According to r2SCAN+SOC, the (110) surface of CuSn4 in Ccce (11.1 Å film) has a work function φ of 4.25 eV.
According to vdW-DF-C09, the (100) surface of HfZrSi4 in Pmma (7.3 Å film) has a work function φ of 4.21 eV.
According to DFT (PBEsol), the (001) surface of CrB in Cmcm (21.7 Å film) has a work function φ of 4.82 eV. Measurements on CrB (Cmcm) find a work function of 3.02 eV (extrapolated to 0 K from linear high-temperature dependence).
According to DFT-LDA, the (100) facet of PbRuO4 in #113 (7.1 Å slab) has a work function φ of 5.61 eV.